formula, case, method, remark, result
InGaZnO4 in a low-density amorphous state at 4.75 g/cm³, "Ga atom (bonded to 5 O; 3.39 Å from the defect) at interstitial H (charge -1; as H on metal; nearest metals Ga at 1.7 Å, In at 2.0 Å, In at 2.4 Å, In at 3.2 Å and Ga at 3.4 Å)", HSE06 on r2SCAN geometries, such values missed their lab check; a learned potential made the glass; usually not the lowest form at this charge, ⁷¹Ga quadrupole coupling constant (C_Q) 13.7 MHz
amorphous In-Ga oxide (In:Ga = 1:1), "Ga atom (bonded to 4 O; 3.00 Å from the defect) at interstitial H (charge +1; as a hydroxyl; nearest metals Ga at 2.4 Å, In at 2.7 Å, Ga at 3.0 Å, Ga at 3.0 Å and In at 3.1 Å)", DFT-r2SCAN, such values missed their lab check; a learned potential made the glass, ⁷¹Ga quadrupole coupling constant (C_Q) 19.2 MHz; quadrupolar asymmetry parameter ηQ 0.58
amorphous 1:3:6 indium-gallium-zinc oxide, "Ga atom (bonded to 4 O; to 5 O without the defect; 3.63 Å from the defect) at an O vacancy holding two H (charge 0; as two H on metals; the missing O was bonded to 1 Ga and 3 Zn; nearest metals Zn at 2.0 Å, Zn at 2.1 Å, Ga at 2.6 Å, Zn at 2.8 Å and Zn at 3.3 Å)", DFT-r2SCAN, "such values missed their lab check; a learned potential made the glass; the sign means little, as η is near 1", ⁷¹Ga quadrupole coupling constant (C_Q) 9.8 MHz; quadrupolar asymmetry parameter ηQ 0.92
amorphous 1:2:1 indium-gallium-zinc oxide, "Ga atom (bonded to 4 O; 2.38 Å from the defect) at interstitial H (charge +1; as a hydroxyl; nearest metals Ga at 2.4 Å, Ga at 2.4 Å, Zn at 2.4 Å, Ga at 2.7 Å and Zn at 2.8 Å)", DFT-r2SCAN, such values missed their lab check; a learned potential made the glass, ⁷¹Ga quadrupole coupling constant (C_Q) 19.7 MHz; quadrupolar asymmetry parameter ηQ 0.51
amorphous 2:3:1 indium-gallium-zinc oxide, "Ga atom (neighbours O at 1.85, 1.86, 1.86 and 1.86 Å; nearest metal Zn at 2.99 Å; 2.24 Å from the defect) at an O vacancy (charge +2; the missing O was bonded to 1 In, 2 Ga and 1 Zn; nearest metals Ga at 1.9 Å, Ga at 2.2 Å, Zn at 2.3 Å, In at 2.7 Å and Ga at 3.0 Å)", HSE06 on r2SCAN geometries, such values missed their lab check; a learned potential made the glass, ⁷¹Ga quadrupole coupling constant (C_Q) 17.2 MHz; quadrupolar asymmetry parameter ηQ 0.72
am-Ga2O3, "Ga atom (bonded to 5 O; to 4 O without the defect; 3.97 Å from the defect) at an O vacancy (charge 0; the missing O was bonded to 3 Ga; nearest metals Ga at 1.4 Å, Ga at 1.5 Å, Ga at 2.3 Å, Ga at 3.2 Å and Ga at 3.6 Å)", LAK on r2SCAN geometries, such values missed their lab check; a learned potential made the glass, ⁷¹Ga quadrupole coupling constant (C_Q) -20.5 MHz
amorphous In-Ga oxide (In:Ga = 1:2), "Ga atom (bonded to 5 O; to 6 O without the defect; 3.96 Å from the defect) at an O vacancy holding one H (charge -1; as H on metal; the missing O was bonded to 2 In and 1 Ga; nearest metals Ga at 1.5 Å, In at 2.0 Å, In at 2.4 Å, Ga at 3.0 Å and Ga at 3.4 Å)", HSE06 on r2SCAN geometries, "such values missed their lab check; a learned potential made the glass; metals trap two of the electrons, and in HSE06 such forms are almost never as stable as charge +1", ⁷¹Ga quadrupole coupling constant (C_Q) 25.6 MHz
amorphous 1:4:1 indium-gallium-zinc oxide, "Ga atom (bonded to 6 O at 1.91 to 2.33 Å), sample 1, generated by quenching, no defect introduced", LAK on r2SCAN geometries, such values missed their lab check; a learned potential made the glass, ⁷¹Ga quadrupole coupling constant (C_Q) -13.7 MHz
amorphous 2:1:1 indium-gallium-zinc oxide, "Ga atom (bonded to 4 O; 3.12 Å from the defect) at interstitial H (charge -1; as H on metal; nearest metals Ga at 1.7 Å, Ga at 1.7 Å, Ga at 2.8 Å, Ga at 3.1 Å and Zn at 3.3 Å)", DFT-r2SCAN, "such values missed their lab check; a learned potential made the glass; usually not the lowest form at this charge; the sign means little, as η is near 1", ⁷¹Ga quadrupole coupling constant (C_Q) 17.7 MHz; quadrupolar asymmetry parameter ηQ 0.94
amorphous 1:3:2 indium-gallium-zinc oxide, "Ga atom (bonded to 4 O; 3.85 Å from the defect) at an O vacancy holding two H (charge +2; as one H on metal and a hydroxyl; the missing O was bonded to 1 Ga and 3 Zn; nearest metals Ga at 1.7 Å, Zn at 2.1 Å, Zn at 2.2 Å, Zn at 2.7 Å and Ga at 3.0 Å)", LAK on r2SCAN geometries, such values missed their lab check; a learned potential made the glass; includes a lasting rearrangement of the glass, ⁷¹Ga quadrupole coupling constant (C_Q) -15.5 MHz